Simulation summary

Crystal  Space group  Case  experimental value  Method  Calculated band gap [eV]
TiVO4  Pmma  (001) surface, 9.4 Å film  -  r2SCAN+rVV10  0.00
monoclinic HgSe  Cm  -  HgSe (F-43m): band gap = 0.0 eV (zero-gap material)  SOGGA11-X  1.34